Calculated properties

Compound & Symmetry & Case & Theory & Result \\
\hline
copper tin bismuth telluride CuSnBiTe & R3m & - & PET-MAD-S 1.6 (machine-learned potential) & modulus of rigidity (Hill average) 16.28 GPa; Hill-averaged Young's modulus 43.12 GPa; elastic modulus C11 71.17 GPa; elastic modulus C12 28.93 GPa; elastic modulus C13 24.75 GPa; elastic modulus C33 69.95 GPa \\
TaV2W3C3 & P3m1 & on the lattice of TaNb2W3C3 & MGGAC & near-Fermi-level density of states (DOS, window half-width ≈ 0.2 eV) 0.432 states/eV per atom \\
intermetallic TiFeCoIn & F4̄3m & - & vdW-DF2 & elastic modulus C44 73.77 GPa; Poisson's ratio νH in the Hill approximation 0.288; longitudinal wave velocity of the polycrystalline aggregate 5.534 km/s; transverse elastic wave velocity in the polycrystal 3.021 km/s; Debye temperature (elastic) 408.9 K \\
BeCuAgSnTe₄ & I4̄ & - & PBEsol & near-Fermi-level density of states (DOS, window half-width ≈ 0.4 eV) 0.253 states/eV per atom; modulus of rigidity (Hill average) 19.60 GPa; Hill-averaged Young's modulus 52.27 GPa; highest Γ-point phonon frequency of the simulation cell 463.7 1/cm; alloy formation enthalpy from the I4̄2m parent compounds BeCu₂SnTe₄ and BeAg₂SnTe₄ 1.245 meV atom⁻¹; Poisson's ratio νH in the Hill approximation 0.333 \\